DFT results

DFT-r2SCAN gives Sc3O2Se2 (space group C2/m, No. 12) a states at the Fermi level per eV per atom of its element (Sc 3d) of 0.98, a states at the Fermi level per eV per atom of its element (O 2p) of 0.075 and a states at the Fermi level per eV per atom of its element (Se 4p) of 0.084.
DFT-r2SCAN gives V2W6Al (space group C2/m, No. 12) a states at the Fermi level per eV per atom of its element (V 3d) of 1.10, a states at the Fermi level per eV per atom of its element (W 5d) of 0.48 and a states at the Fermi level per eV per atom of its element (Al 3p) of 0.30.
DFT-r2SCAN predicts that Zr3Te (space group P2_1/m, No. 11) has a states at the Fermi level per eV per atom of its element (Zr 4d) of 0.90, a states at the Fermi level per eV per atom of its element (Te 5s) of 0.017 and a states at the Fermi level per eV per atom of its element (Te 5p) of 0.081.
DFT-r2SCAN predicts that Ba5Au2Zn (space group I4/mcm, No. 140) has a states at the Fermi level per eV per atom of its element (Ba 5d) of 0.99, a states at the Fermi level per eV per atom of its element (Au 5d) of 0.038 and a states at the Fermi level per eV per atom of its element (Zn 3d) of 0.004.